DFT results

crystal	space group	case	theory	remark	result
N on O's site in amorphous In-Ga oxide (In:Ga = 1:1)	-	at an O site originally bonded to Ga at 1.88 Å, Ga at 1.90 Å, In at 2.18 Å	r2SCAN meta-GGA	a learned potential made the glass; not checked against measurements, and a related check on crystals missed; one site in one model; may include the glass's own relaxation	transition level (1+/1−) above Ev 0.94 eV
IrAl	Pm-3m	interstitial Ir, Ir-Ir dumbbell on Ir's site, oriented about ⟨101⟩	PBEsol + dilute-defect thermodynamics with r²SCAN vibrations	not checked against measurements; pairs of vacancies form at almost no cost in this crystal	log₁₀ of the thermal-equilibrium defect concentration per lattice site at 400 °C at exact stoichiometry -52.6; log10 ceq (per lattice site) at 400 °C, Al-rich by 0.2 at.% -53.3; log10 ceq (per lattice site) at 400 °C, Ir-rich by 0.2 at.% -51.9
splitting of adsorbed CO into carbon and oxygen adatoms on the (110) surface of molybdenum precovered with 12.5 CO per square nanometer	-	slab cell with a surface area of 1.12 nm²	optB88-vdW//rev-vdW-DF2	the same calculation in rev-vdW-DF2 missed its lab check on clean surfaces' barriers; the barrier may be too high, as the path starts above the reactants' lowest state	activation barrier relative to the adsorbed reactant 1.74 eV; transition-state energy relative to the separately adsorbed products 2.26 eV; Ea,app (from the gas-phase reactant) 0.81 eV; ΔΔE_TS (covered − clean, each vs. gas phase) 1.89 eV
fivefold-coordinated site on GaF3(01-12)	-	reaction Ga(TMEDA)* + 3 F* → Ga vacancy + GaF3(TMEDA)(g) (TMEDA = tetramethylethylenediamine) at a top Ga atom (originally bonded to 5 F), 2.01 nm² slab cell	rev-vdW-DF2//r²SCAN+rVV10	not checked against measurements	etch product desorption energy 4.47 eV